Computed values

- m-HfO2, defect pair of interstitial copper and aluminum substituting for hafnium, charge +1, spin 1/2, about C1 symmetry, nucleus: Hf with 7 O at 2.07 to 2.22 Å and 1 Cu at 2.69 Å, 2.69 Å from the atom with the most spin: PBEsol on HSE06 geometries Voronoi atomic spin population ρ -0.004 electrons